First-principles data

At the r2SCAN meta-GGA level, α-tellurium dioxide in #92 (+1.2% strain applied along the [100] axis) shows a total energy per atom referenced to zero strain of 0.072 meV per atom and a uniaxial stress (tension positive) of 0.146 GPa. According to HSE06 hybrid DFT, BaIrRhO6 in #149 (under uniaxial strain of +1% in the [0001] direction, other dimensions fixed) has a total energy per atom referenced to zero strain of 0.447 meV per atom and a uniaxial stress (tension positive) of 0.977 GPa. According to DFT (PBEsol), AlBN2 in #160 (+0.75% shear deformation between [1-100] and [0001]) has a total energy per atom referenced to zero strain of 0.169 meV per atom and a shearing stress (τ) of 0.883 GPa. According to r2SCAN meta-GGA, CsKZrF6 in #149 (biaxially strained by -3% in the (10-10) plane) has a total energy per atom referenced to zero strain of 2.431 meV per atom and an average in-plane normal stress (+ tensile, − compressive) of -0.567 GPa.